crystal  symmetry  functional  result
Al$_{5}$As$_{3}$S$_{3}$  No. 25  r2SCAN meta-GGA  effective hole mass parallel to a 0.17 mₑ; hole effective mass along the c axis 0.92 mₑ
C22H14N2  P-1  r²SCAN+rVV10  hole effective mass at 2° from the b axis 3.2 mₑ; effective mass of holes at 5° to the bc-plane normal 5.5 mₑ; hole mass 12° off the c-axis 33 mₑ